First-principles data

We ran r2SCAN+rVV10 on the reaction N-H* + AlMe3 → N-AlMe2* + CH4 (first ligand exchange) on TiN(111), with a full layer of NH in the places of the next N (lateral cell area of 0.93 nm²) and found that its product-state bond length of the newly formed Al–N bond is 1.91 Å.
We ran r2SCAN+rVV10 on the reaction N-H* + AlHMe2 → N-AlMe2* + H2 (first ligand exchange) on AlN(10-10), with one NH2 on each top Al and one H on each top N (0.93 nm² cell) and found that its product-state bond length of the newly formed Al–N bond is 1.84 Å.